{"formula": "the reaction Rh(CH2CHCH2)(CO)2* + O* → Rh(CO)2* + CH2CH(CH2)O* on Rh(100)", "xc": "rev-vdW-DF2", "remark": "the saddle is only one stage's, and another may be higher; a much lower path may exist; DFT didn't follow the whole path", "r(Rh···C) of the scissile bond in the transition structure [angstrom]": 2.16, "length of the forming C-O bond in the transition state [angstrom]": 2.05, "TS imaginary mode frequency with a frozen slab (absolute value) [1/cm]": 333, "net Bader charge of the adsorbate at the transition state [e]": -0.78, "zero-point energy correction to the forward activation energy [eV]": -0.01}